Simulation summary

Within LC-ωPBE-D3(BJ)/SMD//B3LYP-D4, the aqueous oxidation of the Si-Si bond of Si(SiH3)(OH)2-SiH3 (a cluster model of silicon) by ClO⁻ (3 further explicit waters, etchant at 1 mol/L, one-step oxidation) (remark: this method missed its lab check; only the oxidant's O transfer was searched, and its Cl transfer may be much faster) is found to have a ΔG‡(25 °C, largest rise from reactants or any earlier minimum) of 48.2 kJ/mol and a base-10 logarithm of the per-bond Eyring rate in s⁻¹ at 25 °C and an etchant concentration of 1 mol L⁻¹ of 4.4.
Within LC-ωPBE-D3(BJ)/SMD//B3LYP-D4, the aqueous cleavage of the Ge-Ge bond of Ge(OH)-Ge at a corner of a ten-atom cage cut from germanium and capped with H, as on a (111) face (a cluster model of germanium) by water (3 additional explicit water molecules, pure water, associative mechanism) (remark: this method missed its lab check; ωB97M-V's barriers for Ge and SiGe are far above those from measured etch rates) is found to have a ΔG‡(25 °C, largest rise from reactants or any earlier minimum) of 158.7 kJ/mol and a base-10 logarithm of the per-bond Eyring rate (s⁻¹) in neat water at 25 °C of -15.0.
the reaction SiH₂(SiH₃)-SiH₃ + OH⁻ (Si-Si cleavage, aqueous, Si cluster model) (4 additional explicit water molecules, 1 M etchant, associative mechanism) was studied in DLPNO-CCSD(T)/CBS//B3LYP-D4 plus ωB97M-V/SMD solvation (remark: this method missed its lab check), where its ΔG‡(25 °C, largest rise from reactants or any earlier minimum) equals 58.8 kJ/mol and its base-10 logarithm of the per-bond Eyring rate in s⁻¹ at 25 °C and an etchant concentration of 1 mol L⁻¹ equals 2.5.
Within ωB97M-V/SMD//B3LYP-D4, the aqueous cleavage of the Ti-O bond of Ti(OSiH3)2(OH)-OSiH3 (a cluster model of a silicate of Ti) by H3PO4 (3 further explicit waters, etchant at 1 mol/L, a path on which the metal first binds the new group) (remark: this method missed its lab check; rough, as its top isn't a saddle; the metal has fewer neighbors than in many solids, so may react far more easily than its film; the metal may hold too few waters; ωB97M-V's barriers on metals are below measured ones; forms with a further bridge, which can be much lower, were left out) is found to have a ΔG‡(25 °C, largest rise from reactants or any earlier minimum) of 53.0 kJ/mol and a base-10 logarithm of the per-bond Eyring rate in s⁻¹ at 25 °C and an etchant concentration of 1 mol L⁻¹ of 3.5.
the oxidative attack of H₂SO₅ in water on the Si–Si bond of SiHF-Si at a (100)-type edge of the hydrogen-terminated Si10 cage model of silicon (3 extra explicit H2O, preassociated etchant at 1 mol/L, multistep oxidation) was studied in ωB97M-V/C-PCM//B3LYP-D4 (remark: this method missed its lab check), where its ΔG‡(25 °C, largest rise from reactants or any earlier minimum) equals 113.8 kJ/mol and its per-bond log10 TST rate (rate in s⁻¹) for 1 M preassociated etchant at T = 25 °C equals -7.1.
the oxidative attack of H₂O₂ together with HCl on the Si–Si bond of the silicon model cluster SiH(SiH₃)F-SiH₃ in water (alternative pathway (not the lowest found), one-step oxidation, +3 explicit H2O, 1 M etchant preassociated) was studied in ωB97M-V/C-PCM//B3LYP-D4 (remark: this method missed its lab check), where its ΔG‡(25 °C, largest rise from reactants or any earlier minimum) equals 107.7 kJ/mol.
the aqueous oxidation of the Si-Si bond of SiH(OSiH3)(SiH3)-SiH3 (a cluster model of silicon's native oxide) by H2O2 with F⁻ (3 further explicit waters, etchant at 1 mol/L, its parts already together, multistep oxidation) was studied in PBE0-D3(BJ)/SMD//B3LYP-D4 (remark: this method missed its lab check), where its ΔG‡(25 °C, largest rise from reactants or any earlier minimum) equals 70.5 kJ/mol and its per-bond log10 TST rate (rate in s⁻¹) for 1 M preassociated etchant at T = 25 °C equals 0.4.
Within ωB97M-V/C-PCM//B3LYP-D4, the aqueous cleavage of the Zr-O bond of Zr(OH)₃-OZr(OH)₃ (a cluster model of ZrO₂) by oxalic acid (3 further explicit waters, etchant at 1 mol/L, a second alternative to the lowest path found, a path on which the metal first binds the new group) (remark: this method missed its lab check; the vibrations don't confirm a saddle; the metal has fewer neighbors than in many solids, so may react far more easily than its film; the metal may hold too few waters; ωB97M-V's barriers on metals are below measured ones; forms with a further bridge, which can be much lower, were left out) is found to have a ΔG‡(25 °C, largest rise from reactants or any earlier minimum) of 76.3 kJ/mol.
the reaction Ge(GeH₃)₃-GeH₃ + NH₂O⁻ (Ge-Ge cleavage, aqueous, Ge cluster model) (explicit solvation by 3 extra waters, 1 molar etchant, direct channel, not via an adduct) was studied in PBE0-D3(BJ)/SMD//B3LYP-D4 (remark: this method missed its lab check; ωB97M-V's barriers for Ge and SiGe are far above those from measured etch rates), where its ΔG‡(25 °C, largest rise from reactants or any earlier minimum) equals 134.3 kJ/mol and its base-10 logarithm of the per-bond Eyring rate in s⁻¹ at 25 °C and an etchant concentration of 1 mol L⁻¹ equals -10.7.
F⁻ attack on a Zr(OH)₃-OZr(OH)₃ cluster representing ZrO₂ with Zr–O bond rupture in aqueous medium (no explicit water beyond the model, etchant concentration 1 mol·L⁻¹, initial binding of the new group at the metal) was studied in PBE0-D3(BJ)/SMD//B3LYP-D4 (remark: this method missed its lab check; the metal has fewer neighbors than in many solids, so may react far more easily than its film; the metal may hold too few waters; with so few waters the barrier may be far off; ωB97M-V's barriers on metals are below measured ones; forms with a further bridge, which can be much lower, were left out), where its ΔG‡(25 °C, largest rise from reactants or any earlier minimum) equals 85.8 kJ/mol and its base-10 logarithm of the per-bond Eyring rate in s⁻¹ at 25 °C and an etchant concentration of 1 mol L⁻¹ equals -2.2.
Within LC-ωPBE-D3(BJ)/SMD//B3LYP-D4, the aqueous oxidation of the Ge-Si bond of GeH(SiH3)2-SiH3 (a cluster model of SiGe) by H2O2 with NH3 (3 further explicit waters, etchant at 1 mol/L, its parts already together, an alternative to the lowest path found, multistep oxidation) (remark: this method missed its lab check; ωB97M-V's barriers for Ge and SiGe are far above those from measured etch rates) is found to have a ΔG‡(25 °C, largest rise from reactants or any earlier minimum) of 117.6 kJ/mol.
Within LC-ωPBE-D3(BJ)/SMD//B3LYP-D4, the aqueous cleavage of the Zr-N bond of ZrF3-NHZr(OH)3 (a cluster model of the oxidised surface of a nitride of Zr) by OH⁻ (3 further explicit waters, etchant at 1 mol/L, hydrolysis) (remark: this method missed its lab check; the metal has fewer neighbors than in many solids, so may react far more easily than its film; the metal may hold too few waters; ωB97M-V's barriers on metals are below measured ones; forms with a further bridge, which can be much lower, were left out) is found to have a ΔG‡(25 °C, largest rise from reactants or any earlier minimum) of 84.7 kJ/mol and a base-10 logarithm of the per-bond Eyring rate in s⁻¹ at 25 °C and an etchant concentration of 1 mol L⁻¹ of -2.0.